DFT results

[DFT-PBE] Pb₄Se₃S in Pm3̄m: Voigt–Reuss–Hill shear modulus = 27.06 GPa, Hill-averaged Young's modulus = 68.25 GPa, energy of mixing ΔE_mix (reference states: PbSe and PbS, both in space group Fm3̄m) = 9.261 meV/atom, Hill-averaged Poisson ratio = 0.261, longitudinal wave velocity of the polycrystalline aggregate = 3.287 km/s, polycrystalline shear wave velocity = 1.868 km/s
[PBE+D3(BJ)] tetradymite-type Bi₂Te₂Se in R3̄m, 2D sheet, 2 layers: electron affinity (EA) = 4.59 eV